Computed values

Within PET-MAD-S 1.6 (machine-learned potential), Ga4SbAs3 (P-43m) is found to have a bulk modulus K of 59 GPa.

orthorhombic PdNiGeSi (Pmn21) was studied in PBE, where its mean atomic volume equals 14.5 Å^3/atom.

SnGeSiO6 (P2) was studied in r2SCAN, where its average Sn-site bond length (4 nearest neighbors) equals 1.925 Å.

Within PBE+D3(BJ), trigonal Zr3SSe4Te (P3m1) is found to have a mass density of 5.633 g cm⁻³, a mean NN distance of 2.676 Å, a length of lattice vector a of 3.731 Å, a lattice parameter c of 18.32 Å and an average Zr-site bond length (6 nearest neighbors) of 2.698 Å.

orthorhombic Li2FeO3 (Cmc21) was studied in PBEsol, where its mass density equals 3.088 g cm⁻³, its mean NN distance equals 1.810 Å, its length of lattice vector a equals 8.996 Å, its b equals 5.599 Å, its lattice parameter c equals 5.027 Å and its average Li-site bond length (4 nearest neighbors) equals 1.973 Å.

Within PBEsol, In3GaP2As2 (Cm) (remark: doubtful: the gap is so narrow that the bands may be crossed or inverted) is found to have a calculated band gap of 0.14 eV.

Within GW (G0W0 from PBE), rhombohedral SnSiC2 (R3m) is found to have a calculated E_g^dir of 2.868 eV.

Within PBEsol, tetragonal Al3InN4 (I4/mmm) (+2.4% [001] uniaxial strain, lateral dimensions fixed) (remark: doubtful) is found to have a harmonic mean of the directional hole effective masses of 0.450 m0.